Calculated properties

| Compound | Symmetry | Case | Functional | Remark | Result |
|---|---|---|---|---|---|
| CdMg3Te4 | P-43m, no. 215 | P substituting for Mg, alloy with ordered site occupancies | r²SCAN+rVV10 with HSE06 band edges | spin-orbit coupling matters here, and is left out; the host's gap may be too narrow | transition level above valence band (+1/0) 1.55 eV; transition level below conduction band (+1/0) 1.20 eV; transition level above valence band (0/-1) 2.00 eV; transition level below conduction band (0/-1) 0.75 eV |
| wurtzite AlN | P63mc | Ge on Al's site next to a vacancy of N, net spin 0 μB at charge -2 and 1 μB at charge -3 | r2SCAN | this method missed its lab check | transition level above valence band (-2/-3) 4.15 eV; transition level below conduction band (-2/-3) 0.75 eV |